1. 2H-niobium(IV) sulfide: DFT-LDA density of states within about 0.2 eV of the Fermi level 0.911 states/eV per atom
2. Ag2S3 (space group Immm): r2SCAN meta-GGA density of states within about 0.2 eV of the Fermi level 0.385 states/eV per atom
3. PbSiGe2 (space group Amm2, orthorhombic), +1.6% strain along [100], no Poisson relaxation: r2SCAN meta-GGA density of states within about 0.2 eV of the Fermi level 0.057 states/eV per atom, energy relative to the unstrained cell 2.072 meV/atom, uniaxial stress, positive in tension 1.673 GPa
4. Co2Pt2Ni3 (space group C2/m, monoclinic), uniaxial strain ∥ [010]: +2.4%: PBEsol+SOC density of states within about 0.2 eV of the Fermi level 1.140 states/eV per atom, largest spin moment on one atom 1.764 μB, largest orbital moment on one atom, in size 0.083 μB